* RbZr2PCl6 [P4/mmm]: PET-OMat-S (machine-learned potential) elastic stiffness constant C11 85.20 GPa, elastic stiffness constant C12 10.92 GPa, elastic stiffness constant C13 14.32 GPa, elastic stiffness constant C33 78.72 GPa, elastic stiffness constant C44 -0.11 GPa
* LiC [P63/mmc]: PBEsol+D3(BJ) (remark: doubtful) density of states within about 0.2 eV of the Fermi energy 0.441 states/eV per atom